Computed values

Within r2SCAN, Al$_{Mn}$ in MnSe (I-4m2) (substituted fraction x = 1/16) (remark: doubtful: the moment doesn't fit the electron count, so bands are partly filled on this k-mesh) is found to have a net spin magnetization integrated over the cell of 4.426 μB and a largest on-site spin moment of 4.369 μB.

Within PBEsol, Sc2TaNbO8 (I-4) is found to have a reciprocal of the direction-averaged inverse hole effective mass of 1.644 m_e and a highest Γ-point phonon frequency of the simulation cell of 786.3 1/cm.

InAl2GaP3Sb (Pm) was studied in r2SCAN, where its B$_{0}$ equals 72 GPa.

A two-dimensional structure of KSnFI$_{2}$ (P2$_{1}$/m) (2 ML) was studied in LDA, where its valence band maximum below the vacuum level equals 5.7 eV.

Al5AsP3Sb (Cm) was studied in MACE-MPA-0 (machine-learned potential), where its VRH shear modulus G equals 39.17 GPa, its aggregate Young's modulus Y (VRH) equals 101.7 GPa, its highest Γ-point phonon frequency of the simulation cell equals 428.6 1/cm, its mixing enthalpy with respect to Imm2 Al$_{5}$As$_{4}$Sb and Imm2 Al$_{5}$P$_{4}$Sb equals 2.318 meV per atom, its VRH Poisson's ratio equals 0.298 and its hardness (Vickers, empirical estimate) equals 5.914 GPa.

Vac$_{Au}^{0}$ (12-fold site) in Au$_{7}$AgGa$_{2}$Sb$_{2}$ (I4/mmm) (24 atoms/cell) was studied in r2SCAN, where its electronic DOS in a window of about ±0.4 eV centered on the Fermi energy equals 0.410 states/eV per atom.

Within PBEsol, a thin film exposing the (110) face of RhNiCuGa (thickness of about 8 Å, with substitution of the outermost Cu by Mn) is found to have a total magnetic moment per atom of 0.5 μB per atom.

Within r2SCAN, MoInO$_{4}$ (I4$_{1}$md) is found to have an electronic DOS in a window of about ±0.4 eV centered on the Fermi energy of 0.280 states/eV per atom, a spin polarisation near the Fermi level of 93.16 % and a largest on-site spin moment of 0.927 μB.

P$_{Se}$ in Y$_{4}$CuSeS$_{2}$ (P2/m) (substituted fraction x = 1/4) was studied in PBEsol, where its electronic DOS in a window of about ±0.4 eV centered on the Fermi energy equals 0.512 states/eV per atom.

La2Ni2Zn (Immm) was studied in HSE06, where its electronic DOS in a window of about ±0.4 eV centered on the Fermi energy equals 0.559 states/eV per atom.

Within EV93, the (101) ThCuPO surface (P4/nmm) (10.5-Å-thick slab) is found to have a work function of 3.5 eV.

Within HSE06, the (10-10) Y$_{3}$PtZn$_{3}$Si$_{2}$ surface (P-62m) (11.7-Å-thick slab) is found to have a calculated bandgap energy of 0.0 eV.